At the r2SCAN+rVV10 level, MoSnN₂ in No. 166 (P = 7.5 GPa) shows a density of states N(E) averaged over approximately EF ± 0.2 eV of 0.589 states/eV per atom and an average vF of 4.253 10⁵ m/s.

According to PBE+U, SbNi₆AsO₁₂ in No. 216 has a volume of 11 Å³ per atom.

At the DFT-PBE level, ZnCdAl in No. 99 (uniaxial strain ε = -3% along [110]) shows a density of states N(E) averaged over approximately EF ± 0.2 eV of 0.275 states/eV per atom and an average vF of 10.32 10⁵ m/s.

At the DFT-PBEsol level, VTaSe4 in P-6m2 (+1.6% biaxial strain in the (0001) plane) shows a density of states N(E) averaged over approximately EF ± 0.2 eV of 0.635 states/eV per atom, a near-EF spin polarization of -23.96 % and a largest atomic spin magnetic moment of 1.137 Bohr magnetons.

According to BLYP, TaTi₂VO₈ in No. 47 has a total magnetic moment per atom of 0.2 μB/atom.

At the rev-vdW-DF2 level, Hf₃Se₄Te₂ in No. 164 shows a density of states N(E) averaged over approximately EF ± 0.2 eV of 0.186 states/eV per atom.

At the DFT (r2SCAN) level, MgZr₂N₃I in No. 123 shows a volume of 16 Å³ per atom.

At the PBEsol0 level, anatase (TiO₂) (C2/c symmetry prior to optimization) (remark: doubtful: it includes the strain energy of another functional's geometry) shows a relative energy (anatase structure taken as zero) of 0.010 meV/atom.